{"compound": "BaBr6Cs2In2", "space_group": "C2/m", "method": "r²SCAN+rVV10", "electron mass (at 2° from the normal to the bc plane) [m_e]": 0.37, "electron mass (at 2° from c) [m_e]": 2.2, "electron mass (along b) [m_e]": 6.4}
{"compound": "Cl12LuRb4Sb", "space_group": "P4/mmm", "method": "r²SCAN+rVV10", "electron mass (in the ab plane) [m_e]": 1.5, "electron mass (along c) [m_e]": 2.5}